SevenNet-0+D3(BJ) (machine-learned potential) gives rhombohedral SiSbSe3 (No. 148) a formation energy from the elements of -0.38 eV per atom.
r²SCAN+rVV10 gives Sr2MnZnO2Te2 (Cm) (remark: doubtful: it includes the strain energy of another functional's geometry) a formation energy from the elements of -1.88 eV per atom.
DFT-HSE06 predicts that orthorhombic Ba-Ca-Sn compound BaCaSn (No. 62) has a formation energy from the elements of -0.77 eV per atom.
DFT-PBEsol predicts that monoclinic SnGeS2 (No. 8) (remark: doubtful: the reference from which the result counts may be unsound) has a formation energy from the elements of -0.36 eV per atom.
MACE-MPA-0 (machine-learned potential) gives hexagonal La-Cu-Al compound LaCu2Al3 (No. 191) a formation energy from the elements of -0.44 eV per atom.
PET-OMat-S+D3(BJ) (machine-learned potential) predicts that hexagonal rubidium silver sulfide RbAgS (No. 194) has a formation energy from the elements of -0.70 eV per atom.
DFT-PBEsol predicts that LiLuC2O6 (R-3) has a formation energy from the elements of -2.19 eV per atom.
DFT-HSE06 predicts that tetragonal Sc-Pt-Pd compound ScPtPd2 (No. 123) has a formation energy from the elements of -1.09 eV per atom.
r²SCAN+rVV10 gives monoclinic Pt3S4Te2 (No. 12) (remark: doubtful: it includes the strain energy of another functional's geometry) a formation energy from the elements of -0.44 eV per atom.
SevenNet-0 (machine-learned potential) gives KLaTl2I6 (R3) a formation energy from the elements of -1.34 eV per atom.
DFT-r2SCAN predicts that tetragonal Ti-Rh-Al compound TiRhAl2 (No. 99) has a formation energy from the elements of -0.64 eV per atom.
DFT-PBEsol gives tetragonal sodium copper chloride Na3CuCl4 (No. 121) a formation energy from the elements of -1.41 eV per atom.
BEEF-vdW predicts that monoclinic Zr2GeSiO8 (No. 12) has a formation energy from the elements of -2.65 eV per atom.
DFT-PBEsol gives cubic SrF2 (Fm-3m) a formation energy from the elements of -3.94 eV per atom. In the lab, SrF2 (Fm-3m) shows a formation enthalpy of -1217 kJ/mol, or -4.204 eV/atom (298.15 K).
TM gives LiAgZnBr4 (I-4) a formation energy from the elements of -1.01 eV per atom.
DFT-PBEsol predicts that tetragonal tantalum palladium antimonide TaPd6Sb (No. 123) has a formation energy from the elements of -0.43 eV per atom.
DFT (LDA) gives monoclinic Ca-Ga-Al compound Ca2Ga3Al (No. 8) a formation energy from the elements of -0.57 eV per atom.
rVV10 gives tetragonal indium aluminum phosphide In3Al2P5 (No. 119) a formation energy from the elements of -0.38 eV per atom.
PET-OMAD-S+D3(BJ) (machine-learned potential) predicts that tetragonal gold zirconium sulfide Au4ZrS4 (No. 121) has a formation energy from the elements of -0.31 eV per atom.
DFT-HSE06 gives tetragonal W-Al compound W2Al (No. 140) a formation energy from the elements of 0.21 eV per atom.
optB88-vdW gives monoclinic tin tungsten molybdenum sulfide SnWMoS6 (No. 8) a formation energy from the elements of -0.66 eV per atom.
r²SCAN+rVV10 predicts that TaV2 Laves phase (No. 227) has a formation energy from the elements of -0.12 eV per atom.
DFT-PBEsol predicts that monoclinic indium gallium aluminum arsenide InGa2AlAs4 (No. 12) has a formation energy from the elements of -0.05 eV per atom.
SCAN gives Ti4Pt4GeSi3 (I-42m) (remark: doubtful: it includes the strain energy of another functional's geometry) a formation energy from the elements of -1.22 eV per atom.
DFT-HSE06 gives tetragonal barium aluminum germanide Ba2Al7Ge (No. 115) a formation energy from the elements of -0.30 eV per atom.
DFT-HSE06 predicts that orthorhombic zirconium tantalum silicide ZrTaSi (No. 69) (remark: doubtful: it includes the strain energy of another functional's geometry) has a formation energy from the elements of -0.77 eV per atom.
DFT-PBEsol predicts that tetragonal cobalt ruthenium silicide Co2RuSi2 (No. 139) has a formation energy from the elements of -0.20 eV per atom.
PET-OMAD-S (machine-learned potential) predicts that rhombohedral AgGeP (No. 160) has a formation energy from the elements of 0.18 eV per atom.
rVV10 gives CdSn3O4 (Pmm2) a formation energy from the elements of -1.29 eV per atom.
DFT-PBEsol predicts that cubic Mg3Te2Cl2 (No. 199) has a formation energy from the elements of -1.23 eV per atom.
DFT-r2SCAN predicts that monoclinic Cs2Pb2BrCl5 (No. 8) has a formation energy from the elements of -1.75 eV per atom.
PET-OMat-S (machine-learned potential) predicts that hexagonal La-Ir-Pt compound LaIr3Pt2 (No. 191) has a formation energy from the elements of -0.53 eV per atom.